Calculated properties

When the (110) surface of Ti3AlC (space group Pm-3m) (ending in half a plane of Ti over TiAlC) is calculated with r2SCAN, the WF is 2.70 eV.

We ran DD-RSH-CAM on an O vacancy in Li2W2O7 (space group P-1) (atomic position 2i: 0.08, 0.71, 0.87) and found that its transition level ε(2+/+) measured from the VBM is 4.11 eV, its transition level ε(2+/+) measured down from the CBM is 2.77 eV, its transition level ε(+/0) measured from the VBM is 5.83 eV and its transition level ε(+/0) measured down from the CBM is 1.05 eV.

When I vacancy in Rb2K2OI2 (space group I4/mmm) is calculated with r2SCAN+rVV10 with HSE06 band edges, the PL band width W(300 K) for electron capture by the +1 state is 0.39 eV.

When the (100) surface of Pb (space group Fm-3m) (ending in Pb over Pb) is calculated with r2SCAN, the WF is 3.91 eV. Experimentally, the (100) surface of Pb (Fm-3m) has a work function of 4.01 eV ((100) face).

When rock-salt ScP (111) (a half layer of Sc termination above P) is calculated with r2SCAN, the half the trace of the surface stress tensor (tensile positive) is -1.2 N/m.

When Ti2Ru3As2 (01-12) (space group R3m) (Ru termination above 2 Ti, from the bulk band edges) is calculated with HSE06, the ionization energy is 3.94 eV.

When Li8Bi2PdO10 (001) (space group C2/m) (Li termination above O) is calculated with r2SCAN, the γ_surf is 0.60 J/m².

We ran r2SCAN+rVV10 with HSE06 band edges on interstitial H in Sr3AlAs3 (space group Cmce) and found that its transition level ε(+/-) measured from the VBM is 1.03 eV and its transition level ε(+/-) measured down from the CBM is 0.55 eV.

We ran r2SCAN+rVV10 on a neutral Sc vacancy in Sc7CBr12 (space group R3) (3a site (0, 0, 0), Sc-rich conditions) and found that its formation energy without structural relaxation is 1.52 eV and its Δμ_tot is 1 μ_B.

We ran r2SCAN with HSE06 band edges on O on P's site in Mg2SnGeP4 (space group I-4) (in the growth that favours it most) and found that its defect formation energy at mid-gap is 2.74 eV.

When the (001) surface of Ca2SiO3(OH)2 (space group Pbca) (ending in half a plane of O over H, O, Si, Ca, 2 O and H, from the bulk band edges) is calculated with r2SCAN, the E_vac − E_CBM is 1.36 eV.

We ran DD-RSH-CAM on a substitutional O impurity at the N site in rock-salt ScN (space group Fm-3m) (remark: further charges may be stable) and found that its transition level ε(+/0) measured from the VBM is 0.95 eV and its transition level ε(+/0) measured down from the CBM is 0.00 eV.

We ran r2SCAN on a dilute Cu solute in Ti2Ag (space group I4/mmm) (remark: it replaces Ag; with a chemical potential of -0.13 eV for the replaced atom) and found that its enthalpy of dissolution of the solute from its elemental form is -0.11 eV.

We ran r2SCAN with HSE06 band edges on N vacancy in CaSiN2 (space group Pbca) (site 8c at 0.2 0.57 0.41, in the growth that favours it most) (remark: further charges may be stable) and found that its defect formation energy at mid-gap is 1.81 eV.

When Cs3HgCl5 (011) (space group Pnma) (Cl termination above Cl and Hg) is calculated with r2SCAN+rVV10, the half the trace of the surface stress tensor (tensile positive) is 0.1 N/m.

When TbV4Fe8 (100) (space group I4/mmm) (a half layer of V termination above Fe) is calculated with r2SCAN, the WF is 4.40 eV.